At the LDA level, bcc Fe [Im-3m] shows a N(E) within ~0.2 eV of E$_F$ of 0.901 states/eV per atom, a mean carrier speed at the Fermi energy of 4.227 10⁵ m/s, a spin polarization P close to the Fermi level of 45.54 % and a maximum site-projected spin moment of 2.205 μ_B. When it is measured, the ordered moment is 2.2 μB (for Fe, polarized neutron diffraction).